Task: estimate the RPBE-D3//r2SCAN+rVV10 result for the AlCl3/H-diamond(111) adsorption system (one H per top C atom) (coverage 1.14 per nm², intact) (remark: not checked against measurements; counts from the monomer, though the vapour can be largely dimers).
Answer: adsorption energy (negative if bound) -0.45 eV

Task: estimate the RPBE//r2SCAN+rVV10 result for the reaction BH2* → BH* + H* (decomposition of an adsorbed fragment; the group's H moves to a surface Ge atom that is two bonds from its site, and its B atom bonds to a surface Ge atom that is bonded to its site) at the two atoms of one dimer (Ge-BH2 and Ge-H) on otherwise clean Ge(001)-2×1, strained by −3.0% in its plane (2.41 nm² cell) (remark: not checked against measurements; the surface rearranged as it relaxed).
Answer: reaction energy 0.70 eV

Task: estimate the r2SCAN+rVV10 result for the reaction HCl(g) → Cl(surface) + 1/2 H2(g) on bare Al(111) following chlorine adsorption, 10.9 × 10¹⁴ cm⁻² Cl added (0.83 nm² cell) (remark: this method missed its lab check; a rebuilt layer, which a real surface needn't reach).
Answer: mean reaction energy (from zero up to this coverage) -1.38 eV

Q: What does rev-vdW-DF2 give for an adlayer of atomic Ti on Si/Ti-terminated Ti5Si3(0001) (1.44 nm² cell) (remark: not checked against measurements)?
A: The mean formation energy per adsorbate (0.7 per nm², against Ti(s)) is 0.00 eV, the mean formation energy per adsorbate (2.8 per nm², against Ti(s)) is -0.04 eV, the mean formation energy per adsorbate (4.2 per nm², against Ti(s)) is -0.05 eV, the mean formation energy per adsorbate (15.3 per nm², against Ti(s)) is 0.05 eV and the mean formation energy per adsorbate (16.0 per nm², against Ti(s)) is 0.04 eV.

Q: What does HSE06 ΔSCF give for an N atom (bonded to 1 Al at 1.89 Å and 3 Ga at 1.95 Å; 1.4 Å into the Al0.25Ga0.75N from the interface at the metal face (0001) of Al0.25Ga0.75N) in a stack of Si3N4/Al0.25Ga0.75N system (polar Al0.25Ga0.75N orientations) (remark: atoms' shifts narrowly missed their lab check; one small model of the interface)?
A: The core-level N 1s binding-energy shift (relative to the mean line inside the Al0.25Ga0.75N) is -0.07 eV.

Task: estimate the optB88-vdW//rev-vdW-DF2 result for CH3CH2CH2N(CH3)CH3 adsorbed on Al-terminated θ-CuAl2(001) (remark: the same calculation in rev-vdW-DF2 missed its lab check).
Answer: adsorption energy (negative if bound) -1.14 eV and formation energy (against CH4(g), NH3(g) and H2(g)) 2.69 eV

Q: What does r²SCAN give for a self-supporting film (orientation (110), thickness 0.67 nm) of cubic Mo [Im-3m] (3 atomic layers, with 7.1 F atoms/nm² adsorbed in an ordered layer on the top face)?
A: The density of states at the Fermi level (per atom of the conductor) is 0.647 states/(eV atom).

Task: estimate the LDA result for wurtzite Al0.83Sc0.17N with Ga on 8.33% of the cation sites (stress-free, one quasi-random Al36Sc8Ga4N48 cell, single domain) (remark: not checked against measurements).
Answer: elastic constant C11 342 GPa, elastic constant C12 151 GPa, elastic constant C13 130 GPa, elastic constant C33 278 GPa and elastic constant C44 102 GPa

Q: What does r2SCAN + Boltzmann transport with a constant relaxation time give for KCu4Se3 [P4/mmm] (r2SCAN structure) (remark: this method missed its lab check on Hall coefficients for a constant mean free path; so anisotropic that a polycrystal's value can lie far from the mean)?
A: The ordinary weak-field Hall coefficient at 295 K (negative if electron-like) (field along a) is 11.3 ×10⁻¹⁰ m³/C, the ordinary weak-field Hall coefficient at 295 K (negative if electron-like) (field along c) is 2.63 ×10⁻¹⁰ m³/C and the ordinary weak-field Hall coefficient at 295 K (negative if electron-like) (averaged over directions) is 8.41 ×10⁻¹⁰ m³/C.

Q: What does ωB97X-D3(BJ) give for the bimolecular gas-phase insertion step SiF2 + NbCl5 → Nb(SiClF2)Cl4?
A: The reaction entropy at 298 K and 1 bar is -162.3 J/(mol K) and the zero-point contribution to the reaction enthalpy is 8.0 kJ/mol.

Q: What does r²SCAN give for an Ru atom occupying an Ti site in amorphous Ti38B25N37 (mean over sites) (remark: not checked against measurements; a learned potential made the glass; the electronic state varies in some hops; sites were chosen for an easy hop of the host's atom)?
A: The barrier to hop into a neighbouring Ti vacancy is 2.04 eV.

Task: estimate the ωB97M-V//r2SCAN+rVV10 result for the ligand transfer F* + AlCl(CH3)2 → Cl* + AlF(CH3)2, which hands Cl to a top Zr atom (originally bonded to 5 F and 3 O) on surface-fluorinated monoclinic ZrO2(-111) (F coverage: 18.0 atoms/nm²) (1.33 nm² cell) (remark: r2SCAN+rVV10 missed its lab check on barriers; a higher saddle may lie on the way; other bonds change too; the barrier may be largely the molecule's release from another site; the product has a lower form; the starting site has a lower form; the surface is metastable, as it has a lower form).
Answer: overall barrier (largest rise from any state to a later one, desorption included) 2.45 eV

Q: What does r2SCAN+rVV10 give for the reaction Si2H6(g) → SiH3* + SiH3* (dissociative adsorption; the two halves go to the two atoms of one dimer) at whichever two nearby dimer atoms give the lowest path (bare Si and bare Si) on clean Ge(001)-2×1 whose outermost atomic layer is Si (2.56 nm² cell) (remark: this method missed its lab check on barriers; a lower path may exist)?
A: The activation barrier (from the adsorbed state) is 0.66 eV, the transition-state energy (relative to the separated reactants) is 0.06 eV, the reverse barrier is 2.65 eV and the overall barrier (largest rise from any state to a later one) is 0.66 eV.

Task: estimate the optB88-vdW//rev-vdW-DF2 result for PFO* dissociation to PF* + O* at the (111) surface of rhodium (remark: the same calculation in rev-vdW-DF2 missed its lab check).
Answer: activation barrier from the adsorbed reactant 1.35 eV

Q: What does r²SCAN give for wurtzite AlN with In on 25% of the cation sites, with the dopants confined to every second basal plane (stress-free, Al36In12N48 cell) (remark: not checked against measurements)?
A: The lattice constant a is 3.210 Å and the lattice constant c is 5.200 Å.

Q: What does a mean-field microkinetic model on rev-vdW-DF2 (worse than guessing on published processes) give for the thermal ALD cycle MoI4 → purge → SiH4 → purge → H2 → purge for Mo3Si on the Si-terminated (110) surface of Mo3Si (doses: 10 Pa for 2 s then 100 Pa for 10 s then 100 Pa for 10 s, with 5 s purges) (remark: this model missed its lab check; growth from the precursor alone may be false; some by-products' volatility is assumed; by-products leave only because the model's crowding weakens their binding; unlimited, CVD-like growth from an endless supply of gas, off the film's composition)?
A: The net Mo growth per cycle (400 °C) is 6600 atoms/nm² and the net Si growth per cycle (400 °C) is 13000 atoms/nm².